Simulation summary

Formula  Space group  System  Theory  Remark  E_surf [J m-2]
rhombohedral C1 Ge1 Si6  R3m, rhombohedral  (11-20) slab, film 3.7 angstroms in thickness  LDA  doubtful: it includes the strain energy of another functional's geometry  1.02
orthorhombic Ni1 Ti3  Cmcm, orthorhombic  (001) slab, film 4.1 angstroms in thickness  vdW-DF2  doubtful: it includes the strain energy of another functional's geometry  1.48
tetragonal Al3 Ir1 La1  I4mm, tetragonal  (100) slab, film 6.4 angstroms in thickness  r2SCAN  -  1.40
orthorhombic Al6 Cu1 Ru3  Amm2, orthorhombic  (010) slab, film 4.3 angstroms in thickness  r2SCAN  -  1.81
tetragonal ordered ZnSe0.5Te0.5  I-42d, tetragonal  (110) slab, film 18.6 angstroms in thickness  SOGGA  doubtful: it includes the strain energy of another functional's geometry  0.38
hexagonal Co3 V1 Zr2  P63/mmc, hexagonal  (10-10) slab, film 8.7 angstroms in thickness  r2SCAN  -  2.44
CaHfIr  P4/nmm  (100) surface, 11.2 Å film  vdW-DF-C09  doubtful: it includes the strain energy of another functional's geometry  1.62
trigonal Bi1 In2 Ni2  P3m1, trigonal  (11-20) slab, film 8.8 angstroms in thickness  HSE06  doubtful: it includes the strain energy of another functional's geometry  0.67
rhombohedral Co3 Sn4  R-3m, rhombohedral  (10-11) slab, film 10.3 angstroms in thickness  r2SCAN  -  1.18
tetragonal Sc3 Se1  I-4, tetragonal  (100) slab, film 11.0 angstroms in thickness  HSE06  doubtful: it includes the strain energy of another functional's geometry  1.10
orthorhombic Fe1 Ni4 Pt3  Immm, orthorhombic  (010) slab, film 9.4 angstroms in thickness  r2SCAN  -  2.31
orthorhombic Au1 Ba1 Ga2  Cmcm, orthorhombic  (001) slab, film 14.4 angstroms in thickness  PBEsol  -  0.81
Pd4Au3In2  C2/m  (100) surface, 8.3 Å film  r²SCAN+rVV10  doubtful: it includes the strain energy of another functional's geometry  1.58
hexagonal In1 K1 O2  P63/mmc, hexagonal  (11-20) slab, film 8.3 angstroms in thickness  r²SCAN+D4  -  1.08
Al5Si  P-62m  (10-10) surface, 8.4 Å film  r2SCAN  -  1.04
monoclinic Li4 O5 Se1  C2/c, monoclinic  (001) slab, film 7.8 angstroms in thickness  r2SCAN  -  0.71
Au2ZnAl2  Pmmn  (010) surface, 6.5 Å film  r²SCAN+D3(BJ)  -  1.38
monoclinic Ag3 Au4 In2  C2/m, monoclinic  (100) slab, film 8.8 angstroms in thickness  PBEsol+D3  doubtful: it includes the strain energy of another functional's geometry  1.57
orthorhombic Ag4 Cu1  Cmcm, orthorhombic  (001) slab, film 8.0 angstroms in thickness  PET-MAD-S 1.6 (machine-learned potential)  -  1.09
Pd2AuGa2  P4/mbm  (100) surface, 3.6 Å film  PBEsol  -  1.35
tetragonal Mo3 V5  P4/mmm, tetragonal  (110) slab, film 6.4 angstroms in thickness  MACE-MPA-0 (machine-learned potential)  -  2.65
hexagonal Bi1 Ca1 Cu1  P-62m, hexagonal  (10-10) slab, film 6.2 angstroms in thickness  HSE06  doubtful: it includes the strain energy of another functional's geometry  0.78
Ti3TaMo8  Immm  (001) surface, 14.3 Å film  HSE06  doubtful: it includes the strain energy of another functional's geometry  3.98
hexagonal Al1 Ru1 Zr1  P-62m, hexagonal  (10-10) slab, film 21.0 angstroms in thickness  r2SCAN  -  1.87
tetragonal Ir4 Mg1 Sc5  P4/mmm, tetragonal  (110) slab, film 6.6 angstroms in thickness  HISS  doubtful: it includes the strain energy of another functional's geometry  1.90
monoclinic Ir1 Si1 Te1  P21/c, monoclinic  (010) slab, film 9.4 angstroms in thickness  HSE06  -  1.54
MgCdZn3Te5  Cm  (010) surface, 4.4 Å film  r2SCAN  -  0.26
In2AlAs2Sb  Cm  (010) surface, 4.3 Å film  r2SCAN  -  0.47
monoclinic Ba4 I4 Te1  C2/m, monoclinic  (001) slab, film 10.3 angstroms in thickness  BLYP  doubtful: it includes the strain energy of another functional's geometry  0.08
rhombohedral Al4 Cu2 Fe1  R-3m, rhombohedral  (0001) slab, film 13.2 angstroms in thickness  PBEsol  -  1.58
TiV5  C2/m  (110) surface, 10.9 Å film  PET-OMat-S (machine-learned potential)  -  2.30
Sc2SbS  R3m  (11-20) surface, 7.4 Å film  PBEsol  -  1.11